formula  symmetry  theory  result
K2Ag4Se3  C2/m  HSE06  calculated minimum direct band gap 0.63 eV
Fe4Ni5Ge3  I-4m2  r2SCAN  mass per unit volume 8.69 g/cm^3; decomposition energy ΔEd (compound minus competing phases) 45 meV atom⁻¹; E_coh per atom 4.60 eV/atom; DOS at the Fermi level 0.52 per eV per atom
NaMoF4  P2/c  r2SCAN  mass per unit volume 3.93 g/cm^3; E_coh per atom 4.43 eV/atom
monoclinic CoSb2  P21/c  r2SCAN  mean atomic volume 20 Å^3/atom
LuVGe  P4/nmm  r2SCAN  enthalpy of formation -0.6 eV/atom
Na2Be(CO3)2  C2  PBE0  enthalpy of formation -1.9 eV/atom
LiMnPO4  Pc  r2SCAN+U  enthalpy of formation -2.5 eV/atom
Hf2MnFe  P4/mmm  r2SCAN  self-consistent anisotropy field Ba at the r2SCAN level 29.6 T; self-consistent magnetic hardness factor κ at the r2SCAN level 7.63; theoretical limit of the maximum energy product (self-consistent r2SCAN) 13 kJ/m³; μ_0M (r2SCAN) 0.25 T